Calculated properties

Compound  Space group  System  Functional  Result
Hf3PdNiAuAl3  P3  neutral Au-on-Al antisite, 27-atom cell  DFT-HSE06  DOS near EF (about ±0.4 eV) 0.416 states/eV per atom
SrPtZn  Pnma  -  r2SCAN+SOC  DOS near EF (about ±0.4 eV) 0.334 states/eV per atom
Mg8LaAg4  No. 139  -  DFT-HSE06  DOS near EF (about ±0.4 eV) 0.458 states/eV per atom; Voigt–Reuss–Hill shear modulus 17.04 GPa; polycrystalline Young's modulus (Hill) 46.03 GPa; C11 97.81 GPa; C12 23.45 GPa; C13 31.11 GPa
CaPt4Al6  P-6m2  neutral Pt-on-Ca antisite, 66-atom cell  DFT-HSE06  DOS near EF (about ±0.4 eV) 0.321 states/eV per atom
ZrMoN2  No. 187  S_N (next to 3 Mo and 2 Zr), 1 in 16  r2SCAN+SOC  DOS near EF (about ±0.4 eV) 0.433 states/eV per atom
BaAgZn2  No. 166  neutral B_i, 32-atom cell  DFT-HSE06  DOS near EF (about ±0.4 eV) 0.480 states/eV per atom
Hf3Ni4Si4  No. 71  Y_Hf (6-fold site), 1 in 9  DFT-r2SCAN  DOS near EF (about ±0.4 eV) 0.379 states/eV per atom
La2Rh4ZnGa3  No. 115  neutral Va_Rh (site 2 of 3), 30-atom cell  r2SCAN+rVV10+SOC  DOS near EF (about ±0.4 eV) 0.530 states/eV per atom
Sc8SiAs3Te4  No. 166  Cl_Te (site 1 of 2), 1 in 8  DFT-HSE06  DOS near EF (about ±0.4 eV) 0.347 states/eV per atom
K2BaTa3O9  P-3m1  Zr substituting for Ta (site 2 of 2), 1 in 6  DFT-PBEsol  DOS near EF (about ±0.4 eV) 0.117 states/eV per atom
TaVFe  No. 125  -  HSE12  DOS near EF (about ±0.4 eV) 0.520 states/eV per atom
MgPdNiO4  No. 74  Ir_Pd, 1 in 4  BLYP  DOS near EF (about ±0.4 eV) 0.337 states/eV per atom; spin polarization P close to the Fermi level 33.07 %; total magnetization of the cell 6.685 μB; largest local spin magnetic moment μ_spin 1.398 μB